Calculated properties

2H-CuAlO₂, Ag_Al defect, substituted fraction x = 1/8 by GGA-PBEsol (remark: doubtful) → cell spin magnetic moment 0.120 μ_B, highest spin moment of any atom 0.038 μ_B
monoclinic Ti₆N₅ [C2/m] by r²SCAN → electronic density of states near the Fermi level (within about 0.4 eV) 0.409 states/eV per atom